{"formula": "U2LaCs3O9", "sg": "P-3m1", "xc": "r2SCAN meta-GGA", "density of states effective mass for electrons [m0]": 32, "effective density of states in the conduction band at 300 K [cm⁻³]": 4.6e+21, "E_CB2 − E_CB1 [eV]": 0.00, "hole mass [m0]": 1.2, "hole density-of-states effective mass [m0]": 2.3, "effective density of states at the valence band edge at 300 K [cm⁻³]": 8.6e+19}
{"formula": "Nb2CoCa2O8", "sg": "C2/c", "xc": "HSE06 hybrid DFT", "maximum absolute site-projected moment within Co spheres [Bohr magnetons]": 2.64}